Calculated properties

r²SCAN predicts that RbKTi₄(PO₄)₆ (space group R-3) has a theoretical least direct gap of 3.23 eV.
HSE gives Ni(VO)₂(PO₄)₂ (space group P2₁/c) a theoretical least direct gap of 3.33 eV.
HSE predicts that NaBaScF6 (space group P-31c) has a theoretical least direct gap of 9.17 eV and a theoretical band gap with spin-orbit coupling of 9.16 eV.
HSE predicts that RbNaSiF₆ (space group P312) has a theoretical least direct gap of 9.05 eV and a theoretical band gap with spin-orbit coupling of 9.01 eV.